Simulation summary

PBEsol on r²SCAN geometries run on Li at an Ta site in a-TaN, mean over sites (remark: not checked against measurements; a learned potential made the glass; some hops end in hardly any well; sites were chosen for an easy hop of the host's atom) finished: migration energy for exchange with a neighbouring Ta vacancy = 0.16 eV
RPBE on r²SCAN geometries run on Be at an Ta site in a-Ta2N, mean over sites (remark: not checked against measurements; a learned potential made the glass; sites were chosen for an easy hop of the host's atom) finished: migration energy for exchange with a neighbouring Ta vacancy = 0.74 eV
RPBE on r²SCAN geometries run on Sb at an Ta site in a-TaN, mean over sites (remark: not checked against measurements; a learned potential made the glass; some hops don't start from their lowest state; only 2 sites gave a value; sites were chosen for an easy hop of the host's atom) finished: migration energy for exchange with a neighbouring Ta vacancy = 0.29 eV
RPBE on r²SCAN geometries run on Mg on Ta's site in amorphous Ta4N5, mean over sites (remark: not checked against measurements; a learned potential made the glass; only 2 sites gave a value; sites were chosen for an easy hop of the host's atom) finished: migration energy for exchange with a neighbouring Ta vacancy = 0.30 eV
DFT-r2SCAN run on Pt at an Ta site in a-Ta50Si20N30, mean over sites (remark: not checked against measurements; a learned potential made the glass; sites were chosen for an easy hop of the host's atom) finished: migration energy for exchange with a neighbouring Ta vacancy = 0.78 eV
RPBE on r²SCAN geometries run on Ir on Ta's site in amorphous Ru50Ta50, mean over sites (remark: not checked against measurements; a learned potential made the glass; only 2 sites gave a value; sites were chosen for an easy hop of the host's atom) finished: migration energy for exchange with a neighbouring Ta vacancy = 1.57 eV
DFT-r2SCAN run on Pd at an Ta site in a-TaN, mean over sites (remark: not checked against measurements; a learned potential made the glass; some hops end in hardly any well; sites were chosen for an easy hop of the host's atom) finished: migration energy for exchange with a neighbouring Ta vacancy = 0.22 eV
RPBE on r²SCAN geometries run on V on Ta's site in amorphous Ru50Ta50, mean over sites (remark: not checked against measurements; a learned potential made the glass; only 2 sites gave a value; sites were chosen for an easy hop of the host's atom) finished: migration energy for exchange with a neighbouring Ta vacancy = 0.69 eV
RPBE on r²SCAN geometries run on Sn at an Ta site in a-Ta50Si20N30, mean over sites (remark: not checked against measurements; a learned potential made the glass; some hops end in hardly any well; sites were chosen for an easy hop of the host's atom) finished: migration energy for exchange with a neighbouring Ta vacancy = 0.63 eV, ΔEa vs Ta self-diffusion, vacancy hop (barrier difference − binding) = -1.59 eV
RPBE on r²SCAN geometries run on Ge at an Ta site in a-TaN, mean over sites (remark: not checked against measurements; a learned potential made the glass; some hops don't start from their lowest state; some hops end in hardly any well; the glass settled further at some sites; sites were chosen for an easy hop of the host's atom) finished: migration energy for exchange with a neighbouring Ta vacancy = 0.37 eV
PBEsol on r²SCAN geometries run on W at an Ta site in a-Ru37Ta37N26, mean over sites (remark: not checked against measurements; a learned potential made the glass; only 2 sites gave a value; sites were chosen for an easy hop of the host's atom) finished: migration energy for exchange with a neighbouring Ta vacancy = 1.62 eV
PBEsol on r²SCAN geometries run on Na on Ta's site in amorphous Ta2N, mean over sites (remark: not checked against measurements; a learned potential made the glass; other atoms move most in some hops; some hops end in hardly any well; only 1 site gave a value; sites were chosen for an easy hop of the host's atom) finished: migration energy for exchange with a neighbouring Ta vacancy = 0.42 eV
PBEsol on r²SCAN geometries run on W at an Ta site in a-TaN, mean over sites (remark: not checked against measurements; a learned potential made the glass; some hops don't start from their lowest state; sites were chosen for an easy hop of the host's atom) finished: migration energy for exchange with a neighbouring Ta vacancy = 1.46 eV
RPBE on r²SCAN geometries run on Rh at an Ta site in a-Ta50C25N25, mean over sites (remark: not checked against measurements; a learned potential made the glass; some hops end in hardly any well; sites were chosen for an easy hop of the host's atom) finished: migration energy for exchange with a neighbouring Ta vacancy = 0.57 eV, ΔEa vs Ta self-diffusion, vacancy hop (barrier difference − binding) = -0.16 eV
DFT-r2SCAN run on Au at an Ta site in a-Ta4N5, mean over sites (remark: not checked against measurements; a learned potential made the glass; only 1 site gave a value; sites were chosen for an easy hop of the host's atom) finished: migration energy for exchange with a neighbouring Ta vacancy = 1.01 eV
PBEsol on r²SCAN geometries run on K on Ta's site in amorphous Ta4N5, mean over sites (remark: not checked against measurements; a learned potential made the glass; only 1 site gave a value; sites were chosen for an easy hop of the host's atom) finished: migration energy for exchange with a neighbouring Ta vacancy = 3.25 eV